Computed values

r2SCAN predicts that Ti6TaIr5 [Cmmm] has an interband ε2 (3 eV) of 17 and an interband ε2 (5 eV) of 14. r2SCAN gives Hf6CuSn2 [P-62m] an absorption of a small sphere in water (400 to 700 nm) of 17 μm²/μm³ and an absorption of a small sphere in water (700 to 1350 nm) of 5.5 μm²/μm³. r²SCAN+rVV10 gives AgAlSiSe$_4$ [I$\bar{4}$] a shear modulus of 20.3 GPa, a Young's modulus of 52.4 GPa, a Poisson ratio of 0.29, a density of 4.70 g/cm³, a hydrostatic bulk modulus of 41.2 GPa and a universal anisotropy index of 1.2. r²SCAN+rVV10 shifted to the HSE06 gap predicts that C$_{13}$H$_{16}$O$_4$ [P$\bar{1}$] has a refractive index at long wavelengths of 1.74, an electronic permittivity of 3.01, a refractive index at 589 nm of 1.79, a birefringence at long wavelengths of 0.403, a birefringence at 589 nm of 0.479 and a Abbe number of 18. r2SCAN predicts that Ba$_2$IrPdZn$_6$ [Fm$\bar{3}$m] has a density of 6.91 g/cm³. r2SCAN predicts that ordered W$_{0.5}$Mo$_{0.5}$Rh [I4/mmm] has a states at Fermi level with spin-orbit coupling of 0.45 per eV per atom. r2SCAN gives tetragonal Rb2AgCdF6 [I4/mmm, No. 139] an electrons per atom (filled shells, F 2p) of 5.8 and a band centre from the valence band top (filled shells, F 2p) of -3.16 eV. r2SCAN predicts that Ho4CoCd [F-43m] has an interband ε2 (3 eV) of 13 and an interband ε2 (5 eV) of 4.8.